Simulation summary

Within r²SCAN, Hf₆PdBi₂ (P-62m, hexagonal) is found to have a minimum Hf–Pd interatomic distance of 2.67 angstrom and a minimum Hf–Bi interatomic distance of 3.02 angstrom. Within r2SCAN+U, spinel ZnFeCrO₄ (Imma, orthorhombic) is found to have an electron density-of-states effective mass of 2.7 m₀, a conduction-band effective DOS at room temperature of 1.1e+20 per cm³, a CB1–CB2 separation within the CBM spin channel of 0.19 eV, an energy separation to the opposite-spin conduction band minimum of 1.47 eV, a mh* of 2.1 m₀ and a valence-band density-of-states effective mass of 1.3 m₀. CaAg2As2 (I4/mmm) was studied in r²SCAN, where its abs. cross section per particle volume (small sphere in water, 400–700 nm) equals 11 μm²/μm³ and its abs. cross section per particle volume (small sphere in water, 700–1350 nm) equals 11 μm²/μm³. LaZn2Sn2 (I4/mmm) was studied in r²SCAN, where its mean atoms-in-molecules (AIM) charge on La equals 1.50 e, its mean atoms-in-molecules (AIM) charge on Zn equals -0.24 e and its mean atoms-in-molecules (AIM) charge on Sn equals -0.52 e. ZrFePH (P4/nmm, tetragonal) was studied in r²SCAN, where its average volume per atom equals 11.2 Å^3/atom. Within r²SCAN, SrMgAgIn2 (Imm2) is found to have a Sr-4d N(EF) per eV per Sr atom of 0.59, an Ag-4d N(EF) per eV per Ag atom of 0.048, an In-5s N(EF) per eV per In atom of 0.042 and an In-5p N(EF) per eV per In atom of 0.67. MgCoIrGa (F-43m, cubic) was studied in r²SCAN, where its Co 3d orbital occupancy per atom equals 7.9, its cobalt 3d band centre (filled states only, Fermi level at zero) equals -1.75 eV, its Ir 5d orbital occupancy per atom equals 8.4, its iridium 5d band centre (filled states only, Fermi level at zero) equals -2.70 eV, its Ga 4s orbital occupancy per atom equals 1.3 and its gallium 4s band centre (filled states only, Fermi level at zero) equals -7.52 eV. Within r2SCAN+rVV10, BaAu2As4 (Fddd) is found to have a VB1–VB2 splitting of 0.85 eV. Within r²SCAN, Sc₄NCl₅ (C2/m, monoclinic) is found to have a spectral reflectance R(λ) at 450 nm of 34 %, a spectral reflectance R(λ) at 550 nm of 44 %, a spectral reflectance R(λ) at 633 nm of 33 % and a spectral reflectance R(λ) at 650 nm of 32 %. Sc₆Co₂Si (Immm, orthorhombic) was studied in r²SCAN, where its abs. cross section per particle volume (small sphere in water, 400–700 nm) equals 14 μm²/μm³ and its abs. cross section per particle volume (small sphere in water, 700–1350 nm) equals 4.6 μm²/μm³. η-Hf₃N₂ (R-3m, rhombohedral) was studied in r²SCAN, where its average volume per atom equals 13.9 Å^3/atom. CsLuGeS₃ (P2₁/m, monoclinic) was studied in r2SCAN+rVV10, where its E_form equals -1.54 eV/atom.